With mBEEF, we obtain for WPd₇Pt (#44) (remark: doubtful: it includes the strain energy of another functional's geometry) a formation energy of -0.1 eV per atom.

With PBEsol, we obtain for AgF2 (Pbcn) a formation energy of -1.1 eV per atom. Experiment gives AgF2 (α, Pbca) a formation enthalpy of -365 kJ/mol.

With r2SCAN+rVV10, we obtain for CaScSe₂ (#123) (remark: doubtful: it includes the strain energy of another functional's geometry) a formation energy of -2.0 eV per atom.

Calculations on WIr₂In (#123) with LDA (remark: doubtful: it includes the strain energy of another functional's geometry) yield a formation energy of -0.2 eV per atom.